{"formula": "Ga4Al4N7As", "sg": "Pm", "case": "-0.8% uniaxial strain along [100]", "xc": "PET-OMat-S (machine-learned potential)", "volume [Å³ per atom]": 12.4}
{"formula": "L12 AuFe3", "xc": "r2SCAN meta-GGA", "elastic constant C12 [GPa]": 152.1, "elastic constant C44 [GPa]": 2.65, "largest spin moment on one atom [μB]": 3.014, "Poisson's ratio (Hill average)": 0.485, "longitudinal speed of sound in a polycrystal [km/s]": 3.869, "transverse speed of sound in a polycrystal [km/s]": 0.653}
{"formula": "CrLaBa3O6", "sg": "R-3c", "xc": "PBE+U", "lattice constant a [Å]": 10.41, "lattice constant c [Å]": 12.03}
{"formula": "PtCo2Si6", "sg": "I4/mmm", "xc": "revPBE", "volume [Å³ per atom]": 14.2}
{"formula": "Pt2VSi3", "sg": "Pmc21", "case": "(001)-plane biaxial strain: +1%", "xc": "MACE-MPA-0 (machine-learned potential)", "volume [Å³ per atom]": 14.6}
{"formula": "Al5P3As2", "sg": "R3m", "xc": "HSE06 hybrid DFT", "theoretical smallest direct gap [eV]": 2.914}
{"formula": "TiZr2Hf3N6", "sg": "C2/m", "case": "uniaxial [001] strain of +2.4%", "xc": "r2SCAN meta-GGA", "density of states within about 0.4 eV of the Fermi level [states/eV per atom]": 0.318, "energy relative to the unstrained cell [meV/atom]": 6.855, "uniaxial stress, positive in tension [GPa]": 8.458}
{"formula": "CoAl7", "sg": "P2/m", "case": "+1.5% biaxial strain in the (001) plane", "xc": "DFT (PBEsol)", "longest distance from Al to its first shell of neighbours [Å]": 2.934, "strain normal to the (001) plane [%]": -1.446}